Simulation summary

Compound; Space group; Method; Remark; Result
potassium beryllium antimonide (KBeSb); P-6m2; MN12-L; -; direction-averaged hole mass m_h (harmonic mean) 0.320 mₑ
K2HgSiS3Se; Cm; HSE06 hybrid DFT; doubtful; direction-averaged hole mass m_h (harmonic mean) 1.240 mₑ
CsTaOBr4; C2; TASK; doubtful; direction-averaged hole mass m_h (harmonic mean) 1.802 mₑ
lead aluminum tantalum oxide (Pb2AlTaO6); Fm-3m; GGA-PBEsol; -; "direction-averaged hole mass m_h (harmonic mean) 0.432 mₑ; modulus of rigidity (Hill average) 98.10 GPa; isotropic Young's modulus in the Voigt–Reuss–Hill (VRH) scheme 250.9 GPa; elastic stiffness c11 299.0 GPa; elastic stiffness c12 133.8 GPa"
Mg2CdZnO4; P3m1; PBEsol+U; -; direction-averaged hole mass m_h (harmonic mean) 1.088 mₑ
Cs2I2S5O; Cm; HSE06 hybrid DFT; doubtful; direction-averaged hole mass m_h (harmonic mean) 1.426 mₑ
calcium aluminum gallium oxide (CaAlGa3O7); P1; r²SCAN+D3(BJ)-ATM; doubtful; direction-averaged hole mass m_h (harmonic mean) 1.819 mₑ
Al4PAs2Sb; P-42m; GGA-PBEsol; -; "direction-averaged hole mass m_h (harmonic mean) 0.238 mₑ; modulus of rigidity (Hill average) 37.33 GPa; isotropic Young's modulus in the Voigt–Reuss–Hill (VRH) scheme 95.01 GPa; elastic stiffness c11 103.6 GPa; elastic stiffness c12 52.45 GPa"
KAlC2O6; R-3; GGA-PBEsol; doubtful; direction-averaged hole mass m_h (harmonic mean) 3.934 mₑ
Cs4Ba3SrAs2Sb2; Fmm2; GGA-PBEsol; doubtful; direction-averaged hole mass m_h (harmonic mean) 0.909 mₑ
cesium actinium fluoride (CsAcF4); P4/mmm; r2SCAN meta-GGA; doubtful; direction-averaged hole mass m_h (harmonic mean) 3.194 mₑ
potassium rubidium beryllium arsenide (K3RbBeAs2); R3m; r²SCAN+D3(BJ); doubtful; direction-averaged hole mass m_h (harmonic mean) 2.603 mₑ
InSbCl6; P312; mBJ; -; direction-averaged hole mass m_h (harmonic mean) 2.422 mₑ
Li2MgZnH6; R3; r2SCAN meta-GGA; -; "direction-averaged hole mass m_h (harmonic mean) 1.970 mₑ; highest phonon frequency at q = 0 for the cell used in the calculation 1471 cm⁻¹"
TiSn3S5Se3; P3m1; GGA-PBEsol; doubtful: the gap is so narrow that the bands may be inverted; direction-averaged hole mass m_h (harmonic mean) 0.204 mₑ
CaInSiH; P3m1; r2SCAN meta-GGA; -; direction-averaged hole mass m_h (harmonic mean) 0.534 mₑ
Ca3S2BrCl; Cm; GGA-PBEsol; doubtful; direction-averaged hole mass m_h (harmonic mean) 0.897 mₑ
AgZnVS3O; P1; GGA-PBEsol; doubtful; direction-averaged hole mass m_h (harmonic mean) 0.982 mₑ
cesium aluminum sulfide (CsAlS2); C2/c; DFT-LDA; -; direction-averaged hole mass m_h (harmonic mean) 1.780 mₑ
Ca2SnTe3; P-3m1; r2SCAN meta-GGA; -; direction-averaged hole mass m_h (harmonic mean) 0.344 mₑ
Sn4S7Te; R3m; BLYP; -; direction-averaged hole mass m_h (harmonic mean) 1.030 mₑ
Ti2Ir2BiSb; P-4m2; LDA (VWN); -; direction-averaged hole mass m_h (harmonic mean) 0.489 mₑ
lithium beryllium tin sulfide (Li2BeSnS4); I-4; rMGGAC; -; direction-averaged hole mass m_h (harmonic mean) 0.736 mₑ
hafnium platinum selenide (HfPt2Se6); R-3; r²SCAN+D3(BJ); -; direction-averaged hole mass m_h (harmonic mean) 0.552 mₑ
LaYTl2Te2S2; P2/m; vdW-DF-cx; -; direction-averaged hole mass m_h (harmonic mean) 0.246 mₑ
Lu2VAsO8; I-4m2; mBEEF; -; direction-averaged hole mass m_h (harmonic mean) 5.143 mₑ
calcium magnesium selenide (Ca2MgSe3); P-3m1; GLLB-SC; -; direction-averaged hole mass m_h (harmonic mean) 0.515 mₑ
InGa3Al2N6; Pmm2; TASK; -; direction-averaged hole mass m_h (harmonic mean) 0.710 mₑ
scandium niobium oxide (ScNbO4); C2/m; GGA-PBEsol; doubtful; direction-averaged hole mass m_h (harmonic mean) 5.761 mₑ
YBr2Cl; P1; rVV10; -; "direction-averaged hole mass m_h (harmonic mean) 1.071 mₑ; modulus of rigidity (Hill average) 6.16 GPa; isotropic Young's modulus in the Voigt–Reuss–Hill (VRH) scheme 15.97 GPa; VRH Poisson's ratio 0.297"
Sn2Pb3SeTe4; R3m; TASK; doubtful; direction-averaged hole mass m_h (harmonic mean) 0.126 mₑ
Na2YInO4; P2/m; optB86b-vdW; doubtful; direction-averaged hole mass m_h (harmonic mean) 1.831 mₑ